Computed values

Q: What does PET-OMAD-S (machine-learned potential) give for monoclinic SnMg₂SiN₄ in Pm?
A: The mixing enthalpy with respect to R3m MgSnN₂ and R3m MgSiN₂ is 22.90 meV per atom.

Task: estimate the DFT-PBEsol result for the (112̄0) surface of trigonal CSi₂ in P3m1 (8.0 Å slab).
Answer: surface energy σ 1.49 J/m2